Simulation summary

When an iron-for-gallium substitution in beta-gallium sesquioxide [C2/m] (on the 4i site with 6 O neighbours at a mean 2.00 Å) is calculated with DD-RSH-CAM (remark: less sure for a partly filled d or f shell; the carriers may be the host's own; a charge may not be stable; the host's gap may be too wide; this method missed its lab check), the trap level Et − Ev (2+/3+) is 1.29 eV and the trap depth Ec − Et (2+/3+) is 4.46 eV.

When a hydrogen-for-oxygen substitution in ordered inverse spinel dizinc stannate [P4122] (on the 8d site with 3 Zn + 1 Sn neighbours at a mean 2.04 Å) is calculated with DD-RSH-CAM + a hydrogenic model with r2SCAN's band mass (remark: the host's gap may be too wide; this method missed its lab check), the trap level Et − Ev (0/1+) is 4.75 eV and the trap depth Ec − Et (0/1+) is 0.03 eV.

We ran r2SCAN+rVV10+SOC on Co_Pd in a penta-PdSe2 single layer without substrate (remark: such values missed their lab check) and found that its trap level Et − Ev (1-/0) is 1.89 eV, its trap depth Ec − Et (1-/0) is -0.29 eV and its Fermi-level position of the 0/-1 charge-state transition, with the vacuum level as zero is -3.72 eV.

We ran HSE on a single Na atom adsorbed on a suspended h-BN monolayer (remark: such values missed their lab check) and found that its trap level Et − Ev (0/1+) is 2.71 eV and its Fermi-level position of the +1/0 charge-state transition, with the vacuum level as zero is -3.85 eV.

We ran rev-vdW-DF2 on Cu-for-Mo substitution in a freestanding 2H-phase MoSe2 monolayer (remark: such values missed their lab check) and found that its trap level Et − Ev (0/1+) is 0.08 eV, its trap depth Ec − Et (0/1+) is 1.42 eV, its Fermi-level position of the +1/0 charge-state transition, with the vacuum level as zero is -5.46 eV, its trap level Et − Ev (1-/0) is 0.95 eV, its trap depth Ec − Et (1-/0) is 0.55 eV and its Fermi-level position of the 0/-1 charge-state transition, with the vacuum level as zero is -4.59 eV.

When P on Ge's site next to P on Ge's site in diamond-cubic Ge [Fd-3m] (in its lowest form at each charge) is calculated with HSE (remark: the pair may not be bound), the trap level Et − Ev (0/1+) is 0.30 eV, the pressure coefficient of the (+1/0) transition level relative to the valence band maximum is 15 meV/GPa and the pressure coefficient of the (+1/0) transition level relative to the conduction band, as depth below the CBM is 35 meV/GPa.

When Sb on Si's site next to interstitial H in diamond cubic Si [Fd-3m] (in its lowest form at each charge) is calculated with DD-r2SCAN (remark: the pair may not be bound), the trap level Et − Ev (0/2+) is 0.02 eV, the pressure coefficient of the (+2/0) transition level relative to the valence band maximum is -23 meV/GPa and the pressure coefficient of the (+2/0) transition level relative to the conduction band, as depth below the CBM is 6 meV/GPa.

We ran G0W0 from r2SCAN + r2SCAN relaxation energies on a chlorine interstitial defect in α-beryllium monoxide (remark: a lower state may be missing; the guest may have taken a host atom's site; the host's gap may be too narrow; the carriers probably lie mostly on the host's atoms; not converged with the cell's size; not checked against measurements) and found that its trap level Et − Ev (1-/1+) is 5.59 eV.

When a rhenium-for-silicon substitution in alpha-quartz silicon(IV) oxide [P3221] is calculated with r2SCAN with HSE06 band edges (remark: spin-orbit coupling matters here, and is left out; less sure for a partly filled d or f shell; an unsure finite-size correction; the host's gap may be too narrow), the trap level Et − Ev (1+/2+) is 1.63 eV and the trap depth Ec − Et (1+/2+) is 6.16 eV.

When freestanding 1T-SnS2 monolayer with one Cu adatom is calculated with r2SCAN+rVV10+SOC (remark: such values missed their lab check), the trap level Et − Ev (1+/2+) is -0.77 eV, the trap depth Ec − Et (1+/2+) is 2.73 eV, the Fermi-level position of the +2/+1 charge-state transition, with the vacuum level as zero is -7.88 eV, the trap level Et − Ev (0/1+) is 1.22 eV, the trap depth Ec − Et (0/1+) is 0.74 eV and the Fermi-level position of the +1/0 charge-state transition, with the vacuum level as zero is -5.89 eV.

When an extra La atom in organosilicate glass (SiCOH) with CH2 as a quarter of its bridges (mean over cells' lowest sites) is calculated with HSE06 on r2SCAN geometries (remark: not checked against measurements; the glass is a bond-switching model), the trap level Et − Ev (2+/3+) is 2.19 eV, the trap level Et − Ev (1+/2+) is 2.28 eV and the trap level Et − Ev (0/1+) is 5.02 eV.

We ran r2SCAN with HSE06 band edges on Gd on Si's site in 4H-SiC [P63mc] (on the 2a site with 4 C neighbours at a mean 1.88 Å) (remark: the host's gap may be too narrow; this method missed its lab check; 4f levels left out) and found that its trap level Et − Ev (0/1+) is 0.51 eV, its trap depth Ec − Et (0/1+) is 2.62 eV, its trap level Et − Ev (1-/0) is 1.00 eV and its trap depth Ec − Et (1-/0) is 2.14 eV.